Task: estimate the HSE06 result for Si on Hf's site in HfZrO4 in P-1 (an ordered alloy, with the pure elements as reservoirs) (remark: a hybrid suits this metal reservoir poorly; not checked against measurements).
Answer: E_form at the VBM (q = -2) 14.37 eV

Task: estimate the ωB97X-D3(BJ) result for the gas-phase reaction Si(CH3)3(N(CH3)2) + Si(OCH3)(OSiH3)3 → Si(CH3)3(OSi(OSiH3)3) + N(CH3)3 (second reactant: a molecular model of a methoxy group; surface modeled: silica).
Answer: length of the newly formed Si–O bond in the first product 1.66 Å, BO_Mayer(Si–O) of the new bond in product 1 1.03, q(Si) at the reaction center of product 1 (Hirshfeld) 0.46 e, new C–N bond length in the second product 1.45 Å, C–N Mayer bond order in the second product (new bond) 1.01 and Hirshfeld charge of the reaction-site C atom in the second product -0.07 e

Q: What does HSE06 give for substitutional Pt on the Ga site (Pt_{Ga}) in GaAs (spin state with total moment 2 μB for defect charge +1 and 3 μB for defect charge 0) (remark: the spin is unsure)?
A: The (+/0) defect level above the top of the valence band is 0.20 eV and the (+/0) defect level below the bottom of the conduction band is 1.15 eV.

Task: estimate the PBEsol result for the band of the O-H stretch of OH bonded to Hf (one mode per cell) at the reacting site before the step O-H* + HfCl4 → O-HfCl3* + HCl on hydroxylated monoclinic HfO2(-111), with 2.3 terminal OH and 2.3 bridging OH per nm² (1.3 nm² cell).
Answer: mean bond length ⟨r⟩ of the stretching bonds 0.972 Å